Computed values

With PBEsol (partly with r2SCAN force constants) + T-matrix and Boltzmann transport, we obtain for barium at the gallium position in monoclinic Ga<sub>2</sub>O<sub>3</sub> (Ga tetrahedral site, q = -1, defect density 1e20 cm⁻³, without phonon–carrier scattering) (remark: the same calculation in r2SCAN missed its lab check on dopants that give free carriers; the defect's scattering is probably a little low; the longest shear waves are probably too slow) a mean phonon-defect scattering rate (1 THz) of 5.4 ns⁻¹. With PBEsol (partly with r2SCAN force constants) + T-matrix and Boltzmann transport, we obtain for chlorine at an interstitial site in c-BP (charge state +1, free-carrier scattering neglected, defect concentration 1 × 10²⁰ cm⁻³) (remark: the same calculation in r2SCAN missed its lab check on dopants that give free carriers; from a small supercell, whose images affect the defect strongly) a mean phonon-defect scattering rate (1.5 THz) of 0.10 ns⁻¹, a mean phonon-defect scattering rate (2 THz) of 0.49 ns⁻¹, a mean phonon-defect scattering rate (3 THz) of 110 ns⁻¹, a mean phonon-defect scattering rate (4 THz) of 8.6 ns⁻¹, a mean phonon-defect scattering rate (6 THz) of 110 ns⁻¹ and a mean phonon-defect scattering rate (8 THz) of 100 ns⁻¹.